Relaxed structures from a DFT study of the gas-phase protolysis WO(NH2)2F2 + NH3 → WO(NH2)3F + HF

They can include metastable forms and fragments. Learned potentials proposed many of the starting structures.

A free molecule (2 F, 4 H, 2 N, 1 O and 1 W atoms, singlet), relaxed in ωB97X-D3(BJ):
10
pbc="F F F"
W 0.505 0.085 0.277
F 0.435 -1.637 -0.648
F 2.224 -0.375 0.834
N -1.016 -0.638 1.207
H -1.58 -0.126 1.869
H -1.372 -1.552 0.967
N 0.234 0.765 -1.502
H 0.127 0.129 -2.279
H 0.08 1.736 -1.727
O 0.363 1.612 1.002

A free molecule (1 F, 6 H, 3 N, 1 O and 1 W atoms, singlet), relaxed in ωB97X-D3(BJ):
12
pbc="F F F"
W 0.037 -0.149 -0.17
F -0.282 1.134 1.291
N -1.769 0.335 -0.694
H -2.262 -0.036 -1.49
H -2.297 1.008 -0.158
N 1.493 1.056 -0.615
H 2.133 0.934 -1.384
H 1.665 1.883 -0.062
N 0.281 -1.41 1.287
H 0.192 -1.112 2.247
H 0.499 -2.388 1.177
O 0.311 -1.255 -1.429

The reactants' complex (2 F, 7 H, 3 N, 1 O and 1 W atoms, singlet), relaxed in ωB97X-D3(BJ):
14
pbc="F F F"
W -0.238 -0.074 0.438
F 0.373 -1.628 -0.611
F 1.064 -0.626 1.742
N -1.693 -1.135 1.134
H -2.41 -0.803 1.76
H -1.77 -2.12 0.924
N -0.836 0.485 -1.345
H -0.74 -0.115 -2.15
H -1.25 1.38 -1.556
O -0.662 1.43 1.101
N 1.804 0.739 -0.278
H 2.212 -0.018 -0.82
H 1.744 1.566 -0.861
H 2.401 0.919 0.523
